Q: What does DFT-PBEsol give for wurtzite BAs [No. 186] (biaxial ε_∥ = -2.4%, (0001) plane)?
A: The perpendicular strain ε_⊥ along the (0001) normal is 0.403 %.

Task: estimate the DFT-r2SCAN result for MgHgS2 [R3m] (+3% biaxial strain in the (0001) plane).
Answer: perpendicular strain ε_⊥ along the (0001) normal -2.546 %

Q: What does DFT-PBE give for GeSiCSn [No. 156] (biaxial ε_∥ = +1.6%, (0001) plane)?
A: The perpendicular strain ε_⊥ along the (0001) normal is -0.475 %.

Q: What does DFT-PBE give for LaBiAl2O6 [No. 155] (biaxial ε_∥ = +1.5%, (0001) plane)?
A: The perpendicular strain ε_⊥ along the (0001) normal is -0.703 %.